Formula  Space group  Method  Calculated band gap [eV]
C₁₁H₉Cl₂N₃O  No. 2  HSE06  3.81
MoInSr₂O₆  No. 14  HSE06  1.66
YMg30CoO32  P4/mmm  HSE06  2.31
AlZr₂Hf₃  No. 65  r²SCAN  0.00
AlScLa₂O₆  No. 14  r²SCAN  4.83
LiGdSi  P-62m  HSE06  0.00
cubic perovskite EuLiH₃  -  HSE06  0.73
C₁₀H₆F₃LiN₆  No. 2  r2SCAN+rVV10  3.75
Cr₅NiO₉  No. 147  HSE06  1.72
Co₂NiTe₄  No. 227  HSE06  0.00
lithium barium orthosilicate (Li₂BaSiO₄)  No. 185  HSE06  6.31
ScAgGeS₃  No. 62  HSE06  1.69